Computed values

Formula & Case & Theory & Remark & Zn 2p XPS binding energy shift vs. the mean over Zn atoms in the defect-free film [eV] \\
\hline
a-InGaZnO4 at a low density of 4.75 g/cm³ & Zn atom (neighbours O at 1.92, 2.00 and 2.08 Å; H at 1.67 Å; nearest metal Ga at 2.95 Å; 1.67 Å from the defect) at interstitial H (charge -1; as H on metal; nearest metals Zn at 1.7 Å, In at 2.1 Å, Zn at 2.9 Å, In at 2.9 Å and Ga at 3.3 Å) & r2SCAN ΔSCF & not checked against measurements; a learned potential made the glass; usually not the lowest form at this charge; without the cell's charged background, about 0.2 eV higher per unit of positive charge & -0.18 \\